Simulation summary

AlZnSm$_2$ (space group P4/mmm) | PBEsol+SOC | magnetic moment: 2.97 μ_B/atom
Hf2Nb2N3 (space group I4/mmm) | MACE-MPA-0 (machine-learned potential) | elastic stiffness coefficient c$_{44}$: 86.31 GPa | VRH Poisson's ratio: 0.316 | polycrystalline P-wave velocity: 6.058 km/s | transverse sound velocity v$_t$ of the polycrystalline aggregate: 3.142 km/s | Debye temperature Θ$_D$ from the average sound velocity: 448.9 K
Mg$_3$BeSe$_2$Te$_2$ (space group Pmm2) | HSE12s | calculated energy gap: 2.91 eV
LiO$_2$Cl (space group Cmcm) | evGW0@r2SCAN | calculated energy gap: 7.19 eV